Task: estimate the harmonic transition-state theory on optB88-vdW//rev-vdW-DF2 result for the reaction Ru(EtCp)(dmpd)* → Ru(dmpd)* + (EtCp)* on Ru(10-15) (dmpd: 2,4-dimethylpentadienyl) (remark: the same calculation in rev-vdW-DF2 missed its lab check on barriers; DFT didn't follow the whole path; an earlier saddle may be higher).
Answer: log10 k_fwd (s⁻¹) at 200 °C 13.0, log10 k_fwd (s⁻¹) at 300 °C 12.9, log10 k_fwd (s⁻¹) at 400 °C 12.9, base-10 logarithm of the per-site reverse rate constant in s⁻¹ at 300 °C and unit coverages -1.6 and log10 of the reactive sticking probability at 300 °C 0.0

Q: What does LAK on r2SCAN geometries give for a Ga atom (bonded to 5 O at 1.84 to 2.19 Å) in amorphous ternary oxide containing gallium and zinc in a mole ratio of 2 to 1 (quenched sample no. 1, free of defects) (remark: such values missed their lab check; a learned potential made the glass; the sign means little, as η is near 1)?
A: The ⁷¹Ga quadrupolar coupling constant C_Q is 15.4 MHz.

Task: estimate the PBEsol on r2SCAN geometries result for Al substituting for Ta in amorphous Ru50Ta50 (avg. over sites) (remark: not checked against measurements; a learned potential made the glass; only 2 sites gave a value).
Answer: substitution energy relative to bulk Al and bulk Ta -0.18 eV

Task: estimate the ωB97M-V//ωB97X-D3(BJ) result for the gas-phase reaction WCl5 + SiF(OH)(OSiH3)2 → W(OSiF(OSiH3)2)Cl4 + HCl (second reactant: a molecular model of a silanol beside a fluoride; surface modeled: silica).
Answer: Eckart-barrier tunneling enhancement factor at the highest saddle point at 100 °C 1, Eckart-barrier tunneling enhancement factor at the highest saddle point at 200 °C 1, Eckart-barrier tunneling enhancement factor at the highest saddle point at 300 °C 1 and Eckart-barrier tunneling enhancement factor at the highest saddle point at 400 °C 1